Compound, Symmetry, measured, Functional, Remark, Pugh ratio (K/G), Longitudinal sound velocity [km/s], Transverse sound velocity [km/s], Average elastic wave velocity vm [km/s], Debye temp. [K], Minimum lattice thermal conductivity κ_min [W/m·K]
TlUH2Br8, P-1, -, r2SCAN+rVV10, -, 2.72, 1.81, 0.90, 1.01, 95, 0.20
MnAuO3, P21/m, -, r2SCAN+U, -, 2.06, 4.31, 2.34, 2.61, 330, 0.90
Ag₂LaMg₂Sn₂, R3̄m, -, r2SCAN meta-GGA, "metallic, and in good metals electrons carry most of the heat", 1.95, 4.09, 2.26, 2.52, 263, 0.59
Ca2Ru2Si2C, C2/m, -, r2SCAN meta-GGA, "metallic, and in good metals electrons carry most of the heat", 1.58, 6.11, 3.58, 3.97, 457, 1.1
AlPt₅Y, P4/mmm, -, r2SCAN meta-GGA, "metallic, and in good metals electrons carry most of the heat", 2.65, 4.22, 2.12, 2.37, 276, 0.72
Au₄CaSn₂Sr, R3̄m, -, r2SCAN meta-GGA, "metallic, and in good metals electrons carry most of the heat", 3.78, 2.53, 1.12, 1.26, 132, 0.33
GdK₃O₇Si₂, P6₃/mcm, -, r2SCAN meta-GGA, -, 2.02, 6.56, 3.59, 4.00, 474, 1.2
Ir₂NiSn₄, R3̄m, -, r2SCAN meta-GGA, "metallic, and in good metals electrons carry most of the heat", 2.64, 4.28, 2.15, 2.41, 266, 0.65
Co₂CuFeN, P4/mmm, -, r2SCAN meta-GGA, "metallic, and in good metals electrons carry most of the heat", 2.26, 6.31, 3.33, 3.72, 506, 1.5
RuSb₂U, P4/nmm, -, r2SCAN meta-GGA, "metallic, and in good metals electrons carry most of the heat", 1.50, 3.90, 2.32, 2.57, 269, 0.59
C₈H₁₄O₄, P1, -, r2SCAN+rVV10, -, 2.95, 3.90, 1.88, 2.12, 316, 1.1
MnRh₄Ru, P4/mmm, -, r2SCAN meta-GGA, "metallic, and in good metals electrons carry most of the heat", 1.63, 6.19, 3.60, 3.99, 498, 1.3
14H-carborundum, -, "SiC (3C, F-43m): Debye temperature 1200 K (quoted as acoustic-phonon Debye temperature, approximate); SiC (phase not stated): longitudinal speed of sound 12 km/s (ceramic, 298 K, hot-pressed), transverse speed of sound 7.27 km/s", r2SCAN meta-GGA, -, 1.12, 12.4, 7.93, 8.72, 1192, 3.3
Mn₂Ni₃Pd₃, Pmmm, -, r2SCAN meta-GGA, "metallic, and in good metals electrons carry most of the heat", 2.19, 5.35, 2.85, 3.18, 402, 1.1
TmRhIn, P-62m, -, r2SCAN meta-GGA, "metallic, and in good metals electrons carry most of the heat", 3.50, 3.84, 1.75, 1.97, 215, 0.55
C₃LaW₂Y, Cm, -, r2SCAN meta-GGA, "metallic, and in good metals electrons carry most of the heat", 1.66, 5.47, 3.16, 3.51, 417, 1.0